[PBEsol] Fe3Ge (Fm-3m), Cr substituting for Fe (next to 8 Fe), 1 in 24 (remark: doubtful: the cell isn't fully relaxed): substitution energy = 0.45 eV
[HSE06] monoclinic GaAl₃B₂P₆ (No. 5), Te_P (next to 2 Al and 2 B), 1 of 18 replaced (remark: doubtful: it includes the strain energy of another functional's geometry): substitution energy = 1.82 eV
[r2SCAN] Ca2FeN2 (C2/m), P substituting for N (next to 2 Fe), 1 in 12 (remark: not the ground state; doubtful: the run may have ended in a false, metastable or unconverged electronic or spin state): substitution energy = 0.55 eV
[r2SCAN] Ba2NiBiO6 (Fm-3m), Ge substituting for Ni, 1 in 4 (remark: doubtful): substitution energy = -2.84 eV
[r2SCAN] tetragonal Ga₄BAs₅ (No. 82), Ge_As (next to 4 Ga), 1 of 15 replaced: substitution energy = 1.53 eV
[HSE06] φ-AgIn₂, Cd_Ag, 1 of 8 replaced: substitution energy = 0.28 eV
[TM] rhombohedral Ba₃Ag₂ (No. 148), La_Ba (14-fold site), 1 of 18 replaced (remark: doubtful: it includes the strain energy of another functional's geometry): substitution energy = 0.24 eV
[r2SCAN+rVV10] α-cristobalite GeO₂ (No. 92), Ag_Ge, 1 of 8 replaced (remark: doubtful: it includes the strain energy of another functional's geometry): substitution energy = 8.23 eV
[optB88-vdW] orthorhombic Cu₂GeSe₃, S_Se (next to 3 Cu and 1 Ge), 1 of 15 replaced (remark: doubtful: it includes the strain energy of another functional's geometry): substitution energy = -0.46 eV
[r2SCAN+SOC] Cu3Au-type TaIr₃, Bi_Ta, 1 of 8 replaced: substitution energy = 4.88 eV
[r2SCAN] rhombohedral Li₂MgMnF₆ (No. 146), Pt_Li (site 1 of 2), 1 of 8 replaced: substitution energy = 8.51 eV
[MACE-MPA-0+D3(BJ) (machine-learned potential)] chalcopyrite AgAlS2 (I-42d), Hg substituting for Al, 1 in 8: substitution energy = 3.10 eV